orthorhombic CrI2 by r2SCAN+rVV10 → E_f -0.59 eV per atom; vs experiment: formation enthalpy -159 kJ/mol, or -0.549 eV/atom (orthorhombic)
Sc8Fe3Ru4 in #221 by DFT (PBEsol) → density 6.30 g/cc, E_hull (compound itself excluded from the hull) 149 meV/atom, total density of states (TDOS) at EF 1.12 per eV per atom